Simulation summary

rutile titanium dioxide (P42/mnm), Os dopant on a Ti site (OsTi), charge -1, spin 1/2, about C2h symmetry, nucleus: Os with 6 O at 2.00 to 2.06 Å, part of the defect and with the most spin
functional: DFT-HSE06
remark: transition-metal guests' couplings missed their lab check; much of the isotropic part may be the PAW potential's error; the PAW potential made test molecules' isotropic parts too large; the orbital term is left out, and may be large; the isotropic part lacks core polarization; in a test radical the isotropic part was over 25% off the all-electron value
isotropic hyperfine interaction constant for the osmium-189 nucleus: -330 MHz